Simulation summary

At the r²SCAN level, Sr2RuH6 (Fm-3m, no. 225) shows a dS/dΩ of the strongest Raman line within 1800–2800 cm⁻¹ of 0.0 10⁻⁹ per cm and steradian.